Computed values

At the HSE level, tetragonal Pd4CuAl3(110) (P4/mmm, tetragonal) (8.6-Å-thick slab) (remark: doubtful: it includes the strain energy of another functional's geometry) shows a specific surface energy of 1.33 J/m². According to rVV10, an isolated sheet of rhombohedral Sn2Te3 (R-3m, rhombohedral) (1 layer thick) has a work function of 5.09 eV. According to HSE, Sn substituting for Ta in Ta2GaC MAX phase (P63/mmc) (1 in 16) has a DOS within ~0.4 eV of E_F of 0.295 states/eV per atom. According to GGA-PBEsol, the (100) surface of SrPd2GaSi (P4/nmm) (8.6 Å film) (remark: doubtful) has a DOS within ~0.2 eV of E_F of 0.669 states/eV per atom. According to r²SCAN, SrCaCu2O4 (I4/mmm) has a calculated E_g of 0.00 eV. According to HSE, hexagonal Nb2PtAl3(10-10) (P63/mmc, hexagonal) (13.5-Å-thick slab) (remark: doubtful: it includes the strain energy of another functional's geometry) has a specific surface energy of 2.10 J/m². According to PET-OMAD-S (machine-learned potential), Hf_Nb in orthorhombic NbPtSi (Pnma, orthorhombic) (substitution level 1/8) has a substitution energy E_sub of -0.93 eV. According to r²SCAN, monoclinic BaCO3 (P21/m, monoclinic) has a calculated max. energy gap near E_F of 5.012 eV and a calculated energy separation between the highest filled and lowest empty states of 5.012 eV.